α-cristobalite SiO2(101) surface with 4.9 single silanol groups per nm², C atom (in a molecule with no bond to the surface; bonded to 3 H and C) of intact adsorbed Si(nPr)(OMe)3, adsorbate coverage of 0.61 per nm² / PBEsol ΔSCF on r²SCAN+rVV10 geometries (remark: its lab check passed, but had no case like this) / C 1s binding energy (referenced to the vacuum level of the adsorbate-free surface, calibrated to one measured line) 291.06 eV
Nb (space group Im-3m), P on Nb's site at the 1/2⟨111⟩ edge dislocation, Burgers vector 1/2⟨111⟩, line along ⟨112⟩, glide plane (110), one defect per 8.0 Å of line / PBEsol / P nearest-neighbour distance at the dislocation core 2.48 Å / net charge of P at the dislocation core from Löwdin population analysis -0.15 e / distance from the dislocation core center to the most stable site 0.9 Å / percentage excess in Voronoi volume at its preferred site in the pristine core -3.1 %